DFT results

Within DFT-r2SCAN, the (11-20) surface of Li2Ba2PSb (space group P-6m2) (4.7 Å film) is found to have an ionization potential (IP) of 2.72 eV.
Within DFT-HSE06, V substituting for Nb (next to 2 Mo, 4 Nb and 8 Ti) in Ti5Nb5Mo2 (space group C2/m) (6.67% V) is found to have a DOS within ~0.4 eV of E_F of 0.971 states/eV per atom.
Within MS-PBEl, neutral F_i in CsSc2F7 (space group Cmmm) (30-atom simulation cell) is found to have a total spin magnetic moment of the cell of 1 μB and a maximum spin magnetic moment on a single atom of 0.466 μB.
Within DFT-PBEsol, Ga_Ge in EuHgGeSe4 (space group Ama2) (1-in-4 replacement) is found to have a substitution energy E_sub of -0.92 eV.